Computed values

compound  symmetry  case  measured  functional  calculated electronic band gap [eV]
NaNbO3  R3m  +1.5% biaxial strain in the (0001) plane, other dimensions held  unstrained NaNbO3 (Pbcm): band gap 3.48 eV  GW (G0W0@PBE)  4.03